YAu₈Al₂ (C2/m), La_Y defect, 1/4 substitution
functional: r²SCAN
lattice parameter along the a axis: 14.02 Å
unit cell dimension b: 4.236 Å
lattice parameter c: 7.672 Å
average distance from the dopant site to its 14 nearest neighbors: 3.269 Å
relative change in volume per atom: 1.188 %

(112̄0) Ti₄RuAlN₂ surface (P6̄m2), d_slab = 4.4 Å
functional: r²SCAN
WF: 3.70 eV

ordered GaP₀.₅As₀.₂₅Sb₀.₂₅ (Pm), Si_As defect, 1/4 substitution
functional: rMS-RPBEl
remark: doubtful: it includes the strain energy of another functional's geometry
ΔE_sub: 1.06 eV

(100) GaAl₂AsSb₂ surface (I4̄m2), d_slab = 8.5 Å
functional: TASK
electron affinity χ: 3.59 eV

RbTaP₂O₈ (C2/m), V_P⁰ defect, vs. pure elements, 36 atoms/cell
functional: r²SCAN
formation energy E_f: 12.36 eV

(112̄0) GaPbIO₆ surface (P312), d_slab = 5.2 Å
functional: PBEsol
ionization potential (IP): 6.51 eV

V7Si (I4/mmm), (100) surface, 6.3 Å film
functional: LDA
remark: doubtful: it includes the strain energy of another functional's geometry
surface energy σ: 2.82 J m⁻²

Hf₄Ta₂NbC₇ (C2/m)
functional: r²SCAN
calculated energy gap: 0.00 eV

CoPt₂Cu (I4/mmm)
functional: EAM (force field)
remark: without LO-TO splitting
ω_max(Γ): 242 1/cm

Y₂CoIr₂Rh (C2/m)
functional: HSE06
calculated energy gap: 0.00 eV

ordered In₀.₂Al₀.₈P₀.₂As₀.₈ (Cm)
functional: r²SCAN
remark: doubtful
m_e*: 0.34 m₀

Ta2VO6 (C2/m), (010) surface, 7.4 Å film
functional: LDA
electron affinity χ: 3.33 eV

Ni₇Li₅ (Pmm2)
functional: r²SCAN
density of electronic states g(E) within roughly 0.4 eV on either side of the Fermi level: 0.781 states/eV per atom
spin polarisation in the vicinity of the Fermi level: -55.49 %
highest spin moment of any atom: 0.599 Bohr magnetons

LiInF₃ (P1̄)
functional: PBEsol
remark: without LO-TO splitting
ω_max(Γ): 572 1/cm

Mn₃Co, slab model of the (0001) surface, t ≈ 8 Å, outermost Co atoms replaced with Ru
functional: LDA
WF: 5.11 eV

(112̄0) Zr₄InC₂S surface (P6̄m2), d_slab = 8.4 Å
functional: PBEsol
density of electronic states g(E) within roughly 0.2 eV on either side of the Fermi level: 0.594 states/eV per atom

Y₂Pd₄ZnSi₃ (P4̄m2), Au_Zn defect, 1/4 substitution
functional: LDA
remark: doubtful: it includes the strain energy of another functional's geometry
ΔE_sub: 0.77 eV

A15 Nb₃Pt, Y_Nb defect, 1/24 substitution
functional: HSE06
density of electronic states g(E) within roughly 0.4 eV on either side of the Fermi level: 0.734 states/eV per atom

ScTiSnN (P63mc), (11-20) surface, 7.9 Å film
functional: HSE06
remark: doubtful: it includes the strain energy of another functional's geometry
surface energy σ: 1.47 J m⁻²

Ti₃Cu₄Si₂ (P6̄2m)
functional: PBEsol
incompressibility: 163 GPa

Pd2Se3 (Pbcn)
functional: r2SCAN+SOC
density of electronic states g(E) within roughly 0.4 eV on either side of the Fermi level: 0.507 states/eV per atom

(001) rock salt SrPo surface, d_slab = 13.5 Å
functional: LDA
ionization potential (IP): 4.94 eV

(001) ScAu₃ surface (Pmmn), d_slab = 10.0 Å
functional: r²SCAN
surface energy σ: 1.08 J m⁻²

(100) Ca₃Ag₂ surface (P4/mbm), d_slab = 16.0 Å
functional: HSE06
WF: 2.88 eV